{"compound": "hydroxylated bixbyite Y2O3(111), with 3.1 bridging OH per nm²", "system": "surface Y atom (bonded to 6 O, and to O of the adsorbate; 1.2 Å below the adsorbate-free surface's top heavy atom) beside reacted MoO2Cl2 (split into ClMoO2 (on O and Y) and Cl (on Y)), coverage 0.52 per nm²", "method": "PBEsol ΔSCF on r²SCAN+rVV10 geometries", "remark": "its lab check passed, but had no case like this; other products may be lower; less sure for a transition metal in a compound", "binding energy offset of the yttrium 3d5/2 photoemission peak from the substrate's own peak [eV]": 0.36}